Compound & Space group & Method & Resistivity × MFP, worst axis [×10⁻¹⁶ Ω m²] \\
\hline
intermetallic LaCu11Al & C2/m & DFT (r2SCAN) & 20.6 \\